formula; system; theory; activation entropy ΔS‡ at 298 K and 1 bar for the singlet pathway from isolated reactants [J/(mol K)]; change in zero-point energy on going from the free reactants to the singlet transition state [kJ/mol]
gas-phase oxidative addition of H2O to Ir(CH2CHCH2)(CO)3 to form IrH(CH2CHCH2)(OH)(CO)3; -; ωB97X-D3(BJ); -136.4; -3.3
gas-phase reaction Hf(CH3)2Cp2 + HOSiH2OSiH2OH → Hf(OSiH2OSiH2OH)(CH3)Cp2 + CH4; "second reactant: a molecular model of a pair of neighbouring silanols; surface modeled: silica"; ωB97X-D3(BJ); -224.8; 4.5
protonolysis reaction MoO2F2(g) + N2H4(g) → MoO2(NH2NH)F(g) + HF(g); -; ωB97X-D3(BJ); -173.2; -3.9
protonolysis reaction TiCl4(g) + N2H4(g) → Ti(NH2NH)Cl3(g) + HCl(g); -; ωB97X-D3(BJ); -155.8; -2.4